[r2SCAN+rVV10] amorphous Ge27Sn15Se58 (remark: a learned potential made the glass): density (d) = 4.836 g/cc, modulus of elasticity in tension = 21.6 GPa, average coordination number = 2.80, mean bond distance = 2.533 angstrom, energy of formation = -0.250 eV atom⁻¹
[r2SCAN with HSE06's shift] indium-tellurium glass (18 at.% In and 82 at.% Te) (remark: a learned potential made the glass): optical constant n at 1550 nm = 4.503
[DFT-r2SCAN] amorphous La42Al30Sc28 oxide (remark: a learned potential made the glass): static relative permittivity εr = 20.4
[DFT-r2SCAN] Al-Zn-B-O glass (cation ratio Al:Zn:B = 50:39:11) (remark: a learned potential made the glass): static relative permittivity εr = 8.81
[DFT-r2SCAN] Si-Y-O glass (cation ratio Si:Y = 64:36) (remark: a learned potential made the glass): static relative permittivity εr = 8.00
[r2SCAN with HSE06's shift] germanium-tellurium-selenium glass (15 at.% Ge, 72 at.% Te and 13 at.% Se) (remark: a learned potential made the glass; this method failed a lab check: Tauc gap, between like materials): calculated Tauc band gap = 0.674 eV
[r2SCAN with HSE06's shift] Al24Zr9.3Hf8.9O28.9N28.9 glass (remark: a learned potential made the glass): calculated Tauc band gap = 3.58 eV, optical constant n at 633 nm = 2.245
[r2SCAN with HSE06's shift] amorphous Sb28Ga13Se59 (remark: a learned potential made the glass; this method failed a lab check: Tauc gap, between like materials): calculated Tauc band gap = 1.48 eV